Computed values

Q: What does PBEsol on HSE06 geometries give for N_{P}-V_{In} in cubic indium(III) phosphide (#216) (charge -2, spin 1/2, about Cs symmetry, nucleus: P with 4 In at 2.56 to 2.58 Å, 4.06 Å from the atom with the most spin, mean of 2 alike) (remark: the isotropic part lacks core polarization; in a test radical the isotropic part was over 25% off the all-electron value)?
A: The A_iso(³¹P) is 32.4 MHz and the ³¹P dipolar HFC A_dip (A∥ = A_iso + 2A_dip) is 16.5 MHz.

Q: What does r2SCAN on HSE06 geometries give for a vacancy of Ga next to interstitial H in zinc-blende GaP (F-43m) (charge -1, spin 1/2, about Cs symmetry, nucleus: P with 3 Ga at 2.35 to 2.36 Å, with the most spin) (remark: the isotropic part lacks core polarization)?
A: The A_iso(³¹P) is 440 MHz and the ³¹P dipolar HFC A_dip (A∥ = A_iso + 2A_dip) is 185 MHz.